First-principles data

Formula	Symmetry	System	measured	Method	Remark	Result
ReRuB4	P-6m2	-	-	WC	-	DOS within ~0.4 eV of E_F 0.204 states/eV per atom
NbWMo2S8	Pmm2	S-site Se (Se_{S}) (site 4 of 4), 1 in every 16 substituted	-	PBE+D3(BJ)	-	ΔE_sub 0.58 eV
pyrite-type MgTe2(111) surface	-	8.2 Å thin film	-	PBE	-	mean distance to the closest neighbouring atom 2.808 Å; film thickness (nucleus to nucleus) 6.320 Å; closest atom–atom distance 2.655 Å
NiCuAl	P3m1	neutral Al-on-Ni antisite, 27-atom cell, from the pure elements	-	r2SCAN	-	defect formation energy -0.53 eV
HfTi2N3(010) surface	C2/c	9.2 Å thin film	-	PBE	doubtful: it includes the strain energy of another functional's geometry	γ_surf 2.71 J m⁻²
LuScSi2O7	C2	O-site Cl (Cl_{O}) (site 3 of 4), 1 in every 21 substituted	-	PBEsol	doubtful	ΔE_sub 4.90 eV
ordered Sc0.5Ga0.5N(11-20) surface	R-3m	9.3 Å thin film	-	LDA	-	electron affinity 3.17 eV
Ge2Sn3SiN8	C2	-	-	PBEsol	-	crystallographic density D_x 5.996 g/cm^3; mean distance to the closest neighbouring atom 1.846 Å; lattice parameter along the a axis 9.939 Å; lattice parameter b 7.075 Å; c lattice constant 6.945 Å; lattice parameter β (conventional cell) 133.3 degrees
ordered Na0.5Li0.5O4Cl	Amm2	-	-	SCAN	doubtful: the cell isn't fully relaxed	formation energy per atom -0.69 eV per atom
In3Ga3Sb2As4(010) surface	Cm	6.4 Å thin film	-	PBEsol0	-	ionization potential 5.24 eV
ordered OsRuGe0.5Sn1.5	P1	-	-	MACE-MPA-0 (machine-learned potential)	-	transverse elastic wave velocity in the polycrystal 2.457 km s⁻¹; Debye temperature from elastic constants 319.4 K
CaAu2Cd	-	(110)-oriented film, ≈7 Å thick, Ca → In substitution at the outermost Ca sites	-	optB86b-vdW	doubtful	DOS within ~0.2 eV of E_F 0.307 states/eV per atom
SnBiSbTe4	R3m	two-dimensional crystal, layer count 2	-	rev-vdW-DF2	-	cleavage energy E_cl 0.38 J m⁻²
CrIr3Si4	R3	-	-	PBEsol	-	DOS within ~0.4 eV of E_F 0.568 states/eV per atom; spin polarization near E_F 4.81 %; maximum spin magnetic moment on a single atom 0.422 Bohr magnetons
LiO4Br	-	Se substituting for Br in a sheet, 1 in 4	-	PBE	-	electron affinity 8.15 eV
BiSb3Se2Te4	-	two-dimensional crystal	-	SCAN	-	electron affinity 4.34 eV
PbGe(110) surface	F-43m	9.1 Å thin film	-	PBE	-	γ_surf 0.48 J m⁻²
Ni2SiGe	Pmc21	-	-	MACE-MPA-0 (machine-learned potential)	-	arithmetic mean of the Voigt and Reuss shear moduli 66.93 GPa; modulus of elasticity (Hill average) 174.5 GPa; ν (Hill average) 0.303; polycrystalline longitudinal elastic wave velocity v_l 5.806 km s⁻¹; transverse elastic wave velocity in the polycrystal 3.084 km s⁻¹; Debye temperature from elastic constants 437.9 K
SrGaAl2As	P3m1	Ga-site Ge (Ge_{Ga}), 1 in every 6 substituted	-	SevenNet-0 (machine-learned potential)	-	ΔE_sub -0.34 eV
BaSi	Cmcm	(001) surface, 8.3 Å film	-	SCAN	doubtful: it includes the strain energy of another functional's geometry	γ_surf 0.60 J m⁻²
ordered Cd0.5Zn0.5Te	R3m	neutral antisite Cd on the Te sublattice (Cd_{Te}) (next to 3 Cd and 1 Zn), 28-atom supercell, elemental reference states	-	r2SCAN	doubtful: it includes the strain energy of another functional's geometry	defect formation energy 3.36 eV
spinel CoCr2O4	-	-	-	PBE	-	maximum spin magnetic moment on a single atom 3.116 Bohr magnetons
ordered MgHf0.5Ti0.5O3	P4/mmm	-	-	RPBE	doubtful	hole effective mass (harmonic mean over directions) 1.641 m0
ordered Mg0.5Cd0.5Se	Cm	-	-	PBEsol	-	lattice parameter along the a axis 7.381 Å; lattice parameter b 4.264 Å; c lattice constant 6.900 Å; crystallographic density D_x 4.506 g/cm^3; mean distance to the closest neighbouring atom 2.591 Å; mean nearest-neighbour (NN) distance of selenium for a coordination number of 4 2.604 Å
PtPd2Bi3	R-3c	-	-	rev-vdW-DF2	-	DOS within ~0.4 eV of E_F 0.502 states/eV per atom
Al2NP	Cm	neutral P vacancy (V_{P}), biaxial ε_∥ = -2.25%, (10-10) plane in the ordered lattice's basis, cell size 32 atoms	-	PBE	-	calculated widest gap in the density of states around E_F 0.221 eV; calculated HOMO-LUMO gap 0.000 eV
ordered Cd0.25Mg0.25Zn0.5S	P3m1	neutral antisite Mg on the S sublattice (Mg_{S}) (next to 1 Mg and 3 Zn), 32-atom host supercell	-	PBEsol	-	mean outward NN displacement Δr around the defect -0.220 Å; maximum host-atom displacement Δr_max 0.678 Å
NaCl-type BaSe	-	-	smallest direct gap 3.66 eV (NaCl type, single crystal, 2 K, direct gap at X point)	r2SCAN+D3(BJ)	-	calculated smallest direct gap 2.529 eV
Ga4TeSe2S	R3m	Cl substituting for S, 1 in 4	-	PBEsol+D3(BJ)	doubtful: the moment doesn't fit the electron count, so bands are partly filled on this k-mesh	total spin magnetic moment of the cell 0.693 Bohr magnetons; maximum spin magnetic moment on a single atom 0.051 Bohr magnetons
ordered Sn0.5Ge0.5Sb2Te4	C2/m	two-dimensional crystal, layer count 1	-	vdW-DF-cx	-	cleavage energy E_cl 0.41 J m⁻²
Al2SbP	P-4m2	neutral P vacancy, 32-atom cell	-	PBE	-	mean outward NN displacement Δr around the defect -0.252 Å; maximum host-atom displacement Δr_max 0.507 Å
ordered Na0.5Li0.5Ga4	C2/m	-	-	r2SCAN+D4	-	DOS within ~0.4 eV of E_F 0.189 states/eV per atom